formula, symmetry, theory, perceptual lightness L*, CIELAB a*, colour coordinate b*, C* value in CIELAB color space
InNi4Ca2As3, P-4m2, DFT-r2SCAN, 74, 3, 18, 18